Simulation summary

Within DFT (LDA), HfFeCo4 in F-43m is found to have a magnetization M of 1.15 Bohr magnetons per atom.